compound; space group; theory; result; experimental value
rhombohedral AgCu2CrCl6; R-3; DFT-PBE; net magnetization 0.30 μ_B/atom; -
monoclinic Na7Li5O6; C2; DFT-r2SCAN; "density ρ 2.33 g/cc; energy above the convex hull of competing phases 88 meV/atom; E_coh 3.33 eV per atom"; -
tetragonal WPt3; I4/mmm; DFT-r2SCAN; atomic volume 15.2 Å^3/atom; -
tetragonal NpNiB4; P4/mmm; DFT-r2SCAN; net magnetization 0.00 μ_B/atom; -
monoclinic BeBrF; P21/c; r²SCAN+rVV10; "theoretical difference between the minimum direct gap and the fundamental band gap of the freestanding monolayer 0.00 eV; monolayer ionization potential 7.82 eV; vacuum level difference across the freestanding monolayer 0.00 eV; theoretical bulk-to-monolayer band-gap widening 0.54 eV; areal magnetization of an isolated monolayer 0 μB per nm²"; -
CrVO4-type InPO4; Cmcm; DFT-PBE; theoretical VBM–CBM gap 2.34 eV; band gap = 4.5 eV (orthorhombic)
rhombohedral LuTaC2; R-3m; DFT-PBE; atomic volume 12.5 Å^3/atom; -
Mn8Ni6Si3; Pm-3m; DFT-r2SCAN; "maximum magnetic moment on an individual atom 3.51 μB; magnetization 0.00 T; abs(P(EF)) 0.0 %; energy of the lowest non-ferromagnetic order relative to the ferromagnetic state -75 meV per magnetic atom"; -
tetragonal BaCrPF; P4/nmm; DFT-r2SCAN; ΔEf -2.09 eV per atom; -
double perovskite LiLa2IrO6; -; DFT-r2SCAN; "density ρ 7.72 g/cc; energy above the convex hull of competing phases -38 meV/atom; E_coh 5.94 eV per atom"; -
orthorhombic LiTi5Sn3; Cmcm; DFT-PBE; theoretical VBM–CBM gap 0.00 eV; -
rhombohedral La2MgVO6; R-3; r²SCAN+U; ΔEf -3.36 eV per atom; -
tetragonal Ag2CaO2; I41/amd; TASK; theoretical smallest vertical gap minus fundamental gap at the TASK level 0.00 eV; -
cubic CsClO4; F-43m; DFT-HSE06; ΔEf -0.64 eV per atom; CsClO4 (orthorhombic, Pnma): formation enthalpy = -103.86 kcal/mol, or -0.75064 eV/atom (298 K)
orthorhombic Ba2CaGaTe4I; Cmc21; HSE06, on r²SCAN's cells; "HSE06 bandgap deformation potential dE_g/dlnV 0.70 eV; dE_g/dP (HSE06) -27.3 meV per GPa"; -
tetragonal Sr2NiIrO6; I4/m; r²SCAN+U; atomic volume 12.2 Å^3/atom; -
rhombohedral Cs3Lu2Cl9; R3m; r²SCAN+rVV10; "density ρ 4.10 g/cc; energy above the convex hull of competing phases 9 meV/atom; E_coh 4.26 eV per atom"; -
rhombohedral CoTiF6; R-3; r²SCAN+U; net magnetization 0.00 μ_B/atom; -
molysite (FeCl3); R-3; r²SCAN+U; "density ρ 2.73 g/cc; energy above the convex hull of competing phases -82 meV/atom"; density = 2.898 g/cm³ (298 K)
rhombohedral PbCdBr4; R-3m; HSE06+D3; ΔEf -0.94 eV per atom; -
tetragonal CdAl2GeAs4; I-42m; r²SCAN+rVV10; ΔEf -0.36 eV per atom; -
CoO(OH)·H2O; Cm; r²SCAN+rVV10; atomic volume 7.0 Å^3/atom; -
monoclinic FeF3·2H2O; C2/m; r²SCAN+U+rVV10; theoretical minimum direct band gap 3.71 eV; -
hexagonal Ba2Si; P63/mmc; DFT-PBE; atomic volume 36.7 Å^3/atom; -